* Ba3VO5 (space group I4/mcm): r2SCAN+U mean local plus induced spin moment per V atom 1 μ_B
* RaVF6 (space group C2/m): r2SCAN+U mean local plus induced spin moment per V atom 1 μ_B
* Ga₂O₆VZn (space group C2/c, #15): r2SCAN+U mean local plus induced spin moment per V atom 1 μ_B
* BaMnSn2Se4 (space group Cmcm): DFT-r2SCAN mean local plus induced spin moment per Mn atom 4.92 μ_B
* Ba₃CoN₂O (space group P4/mmm, #123): DFT-r2SCAN mean local plus induced spin moment per Co atom 3 μ_B
* SrNb(PO4)2 (space group C2/m): DFT-r2SCAN mean local plus induced spin moment per Nb atom 1 μ_B
* Cl₆LiRbRh (space group C2, #5): r2SCAN+rVV10 mean local plus induced spin moment per Rh atom 1 μ_B
* F₆FrNiZn (space group Imma, #74): r2SCAN+U mean local plus induced spin moment per Ni atom 1 μ_B
* LaYIrO6 (space group P-31c): DFT-r2SCAN mean local plus induced spin moment per Ir atom 3 μ_B
* CaMnSi (space group P4/nmm): DFT-r2SCAN mean local plus induced spin moment per Mn atom 4.31 μ_B
* VCrGa (space group I4mm): DFT-r2SCAN (remark: may be wrong, to judge by measurements) mean local plus induced spin moment per V atom 1.98 μ_B, mean local plus induced spin moment per Cr atom 1.98 μ_B
* RbKHgF6 (space group P3m1): DFT-r2SCAN mean local plus induced spin moment per Hg atom 2 μ_B